Crystal	Symmetry	System	Theory	Result
ScZr3Pd12	P4/mmm	-	DFT-r2SCAN	unscreened plasma energy of free electrons 3.15 eV; least unscreened plasma energy over polarisations 2.81 eV; lowest plasmon 9.30 eV; interband onset 0.50 eV; sunlight absorbed by an opaque piece 44 %; daylight through a 10 nm film 7 %
orthorhombic Ca2In3Bi3	Pmmm, #47	-	r²SCAN+rVV10	volume 28.2 Å³ per atom
tetragonal NaNi4P3	P4/mmm, #123	-	DFT-r2SCAN	resistivity times mean free path along worst axis 18.9 ×10⁻¹⁶ Ω m²
monoclinic SbXeF7	P21/c, #14	-	r²SCAN+rVV10	distance to the next valence band 0.00 eV
Li2Cu2TiS4	I-42m	-	DFT-r2SCAN	energy above hull 3 meV/atom; cohesive energy 4.21 eV/atom; density 3.09 g/cm³
rhombohedral Ba2Rh6SnAs	R-3, #148	-	DFT-r2SCAN	colour CIELAB (L*) 79; colour CIELAB (a*) 2; colour CIELAB (b*) 0.00; colour CIELAB (C*) 2
orthorhombic Cs2Ni2RhS4	Fmmm, #69	-	r²SCAN+rVV10	volume 24.0 Å³ per atom
tetragonal Cu2MnHfS4	I-42m, #121	-	DFT-r2SCAN	mean Bader basin volume (Cu) 13.9 Å³; mean Bader basin volume (Mn) 13.7 Å³; mean Bader basin volume (Hf) 15.0 Å³; mean Bader basin volume (S) 26.3 Å³
SrRh2B2	Fddd	-	DFT-r2SCAN	electrons per atom (filled shells, Rh 4d) 8.2; band centre from the Fermi level (filled shells, Rh 4d) -3.52 eV; electrons per atom (filled shells, B 2p) 2.4; band centre from the Fermi level (filled shells, B 2p) -3.65 eV
monoclinic Mg17Al11Sn	Cm, #8	119Sn Mössbauer resonance	DFT-r2SCAN	isomer shift against CaSnO3 or SnO2 (Sn) 2.09 mm/s; quadrupole splitting (Sn) -0.32 mm/s; field gradient Vzz (Sn) 3.83 ×10²¹ V/m²; field gradient's asymmetry (Sn) 0.26
orthorhombic Ca4AlGe3	Pmm2, #25	-	DFT-r2SCAN	field gradient Vzz (Al) -0.90 ×10²¹ V/m²; field gradient's asymmetry (Al) 0.47; quadrupole coupling size (Al) 3.20 MHz; highest NQR line (Al) 0.923 MHz
orthorhombic La2FeNiGe4	Amm2, #38	-	DFT-r2SCAN	energy of formation -0.67 eV per atom
tetragonal Sc3AuC	I4/mcm, #140	-	DFT-r2SCAN	interband ε2 (3 eV) 13; interband ε2 (5 eV) 11
rhombohedral AgBi2VO6	R3, #146	-	DFT-r2SCAN	hole mass (in the ab plane) 1.5 m_e; hole mass (along c) 7.5 m_e
SrFe(PO4)2	P-1	-	r²SCAN+U	field gradient Vzz (Sr) 6.37 ×10²¹ V/m²; field gradient's asymmetry (Sr) 0.20; quadrupole coupling size (Sr) 47.0 MHz; highest NQR line (Sr) 7.80 MHz; field gradient Vzz (Fe) -5.56 ×10²¹ V/m²; field gradient's asymmetry (Fe) 0.84
monoclinic Sn4O(PO4)2	P21/c, #14	-	DFT-r2SCAN	mean Bader charge (Sn) 1.47 e; mean Bader charge (P) 3.87 e; mean Bader charge (O) -1.51 e